Calculated properties

low-density a-InGaZnO4 (ρ = 4.75 g/cm³), In atom (with a share of the trapped electrons; neighbours O at 2.14, 2.16 and 2.19 Å; nearest metal Zn at 2.57 Å; 2.28 Å from the defect) at an O vacancy (charge 0; the missing O was bonded to 1 In, 1 Ga and 2 Zn; nearest metals Zn at 2.1 Å, Ga at 2.2 Å, In at 2.3 Å, Zn at 2.4 Å and Zn at 3.0 Å) / LAK on r²SCAN geometries (remark: such values missed their lab check, which had only other elements; a learned potential made the glass) / ¹¹⁵In quadrupole coupling C_Q (eQV_zz/h) -326 MHz / EFG asymmetry parameter η 0.70
bond scission in a free Te(NCO)2 molecule to form Te(NCO) and NCO / r²SCAN-D4//ωB97X-D3(BJ) (remark: not checked against measurements) / BDE at 0 K 2.40 eV